r2SCAN+U predicts that AlWO4 (No. 14) has a formation energy per atom of -2.66 eV atom⁻¹.
r2SCAN+U+rVV10 predicts that Cu4Al5Si4O18 (No. 6) has a theoretical min. direct gap of 1.72 eV.
the study of doping limits (r2SCAN, against HSE06's band edges) gives PbMg7S8 (F-43m) an n-type doping limit (E_CBM − EF) of 0.88 eV.
r2SCAN+rVV10 gives K5SbH3I (No. 99) a theoretical electronic band gap of 1.95 eV.